Compound & Space group & Case & Functional & Remark & Result \\
\hline
trigonal RbSrBeF5 & #156 & - & r²SCAN & - & hydrostatic piezoelectric coefficient 3.3 pC/N; least principal strain coefficient in a field along the polar axis 1.1 pC/N; largest piezoelectric shear coefficient 13.5 pC/N; largest coupling of a shear thickness vibration 2.6 % \\
rhombohedral Sr2Mg17 & #166 & wavelength: 350, thickness: 10 & PBEsol, for the best-conducting or the mean polarisation & - & energy of the lowest plasmon for the best-conducting or the mean polarisation 10.04 eV \\
orthorhombic AgCuI2 & #49 & - & HSE & - & computed least direct gap 2.51 eV \\
orthorhombic ordered PbSn0.5Ge0.5Te2 & #65 & - & HSE & - & computed least direct gap 0.64 eV \\
tetragonal Cs2Hg3PbBi4 & #99 & - & r2SCAN+rVV10, for the best-conducting or the mean polarisation & above a zero of ε1 at 2.12 eV that is too damped to count & energy of the lowest plasmon for the best-conducting or the mean polarisation 9.41 eV \\
Sr2As & R-3m & - & r²SCAN & - & net moment 0.00 μB/atom \\
Y2AlGe2 & P4/mbm & - & PBEsol, Reuss's bound at 300 K & - & Reuss bulk modulus at 300 K by PBEsol 77.3 GPa \\
rhombohedral sodium hydrogen selenide (NaHSe) & #160 & temperature: 300, carriers: holes, doping: 19 & AMSET in r2SCAN with spin-orbit coupling & - & Seebeck coefficient with 10¹⁹ holes per cm³ at 300 K by AMSET 283 μV/K \\
hexagonal AuPb & #194 & - & GGA-PBEsol & - & coherence length without defects 2726 nm; product of λ and the phonons' mean square energy 27 meV²; London penetration depth without defects 33 nm; logarithmic mean energy of the phonons that couple 5.9 meV \\
tetragonal ordered Ga0.2Al0.8SbO4 & #109 & - & r²SCAN & - & density-of-states mass of the electrons 0.31 mₑ; electron mass in the lightest direction 0.29 mₑ; electron mass in the heaviest direction 0.34 mₑ; electrons' distance to the next band at their edge 1.44 eV; density-of-states mass of the holes 1.47 mₑ; hole mass in the lightest direction 1.35 mₑ \\
monoclinic HfTi2S6 & #11 & - & HSE & - & computed band gap 1.03 eV \\
orthorhombic RbTlP2Se6 & #44 & - & r2SCAN+rVV10 & without LO-TO splitting & top optical phonon 501 cm-1 \\
cubic Ru2AlSb & #225 & - & r²SCAN & - & energy of formation -0.36 eV/atom \\
tetragonal Hf2NiRh5 & #123 & element: Ni & r²SCAN & - & mean screening shift of Ni 2p3/2 -0.43 eV \\
tetragonal Ca3Cd2 & #127 & - & r²SCAN & - & share of sunlight that a flat surface absorbs 22 %; plasmonic quality −ε1/ε2 at 633 nm 2.16; reflectance at 633 nm 81 %; transmittance of daylight through a film 10 nm thick 54 % \\
RbAsF4 & C2/c & - & HSE & - & computed band gap 4.55 eV \\